Formula; Symmetry; Functional; Formation enthalpy [eV/atom]
Ga2InB3N6; P3m1; PET-MAD-S 1.6 (machine-learned potential); -0.35
SnGe2Te3; Immm; DFT-r2SCAN; -0.07
InGaS2; P4/mmm; SevenNet-l3i5 (machine-learned potential); -0.41
ordered CdS0.375Se0.625; C2/m; PET-MAD-S 1.6 (machine-learned potential); -0.69